{"compound": "a free-standing (100) film of 6 cation layers cut from polar orthorhombic (Pca21) ZrO2", "system": "polar axis c, at -1.5% biaxial strain, bare", "method": "one-shot HSE06 on r²SCAN+rVV10 orbitals and geometries", "remark": "not checked against measurements", "γ_surf (mean of both faces, relative to the equally strained crystal) [J m⁻²]": 1.39, "energy relative to the unstrained bulk monoclinic (P21/c) phase [meV per cation]": 441.5, "energy of the equally strained parent crystal relative to the unstrained bulk monoclinic (P21/c) phase [meV per cation]": 81.4}
{"compound": "vacuum-separated HfO2 (100) slab containing 8 cation planes and constructed from the tetragonal structure (space group P42/nmc)", "system": "planes indexed using lattice constants 3.6, 3.6, 5.2 Å, after adsorption of 3 HF on each face of the 37 Å² cell", "method": "r²SCAN on r²SCAN+rVV10 geometries", "remark": "not checked against measurements; it may have no barrier to the lower form; only metastable", "γ_surf (mean of both faces, relative to the crystal and free HF at 0 K) [J m⁻²]": -0.85, "energy with respect to the bulk monoclinic (P21/c) phase and isolated HF at 0 K [meV per cation]": -95.9}
{"compound": "vacuum-separated Hf0.5Zr0.5O2 (112) slab containing 8 cation planes and constructed from the tetragonal structure (space group P42/nmc)", "system": "Miller indices referred to a 3.6 × 3.6 × 5.2 Å cell, alternating Hf and Zr planes, 3 NH3 adsorbed per 37 Å² cell on each surface", "method": "r²SCAN on r²SCAN+rVV10 geometries", "remark": "not checked against measurements; it may have no barrier to the lower form; only metastable", "γ_surf (mean of both faces, relative to the crystal and free NH3 at 0 K) [J m⁻²]": 0.44, "energy with respect to the bulk monoclinic (P21/c) phase and isolated NH3 at 0 K [meV per cation]": 239.2}